Computed values

compound; case; theory; remark; transition level above valence band of amorphous InGaZn4O7 (0/-1) [eV]
interstitial oxygen near the interface between amorphous Al2O3 and the underlying amorphous InGaZn4O7; 0.7 Å into the amorphous Al2O3 from interface 1, bonded to 1 Al + 3 Zn at charge +1, bonded to 1 Al + 1 Ga + 1 Zn at charge -2; HISS; "one site in one model; a metastable level in HSE06; the defect moves or rebonds away from this site; not converged with the cell's size; the same calculation in HSE06 missed its lab check"; 2.13